First-principles data

When GaMe3 adsorbed on AlN(0001), with NH2 on three in four of the top Al atoms and NH3 on the rest (intact molecule, surface coverage 1.00 nm^-2) is calculated with r²SCAN+rVV10 (remark: the slab has an unscreened polarization field), the shortest bond from adsorbate Ga to surface N is 2.31 Å and the largest change in Ga-C bond length on adsorption is 0.031 Å.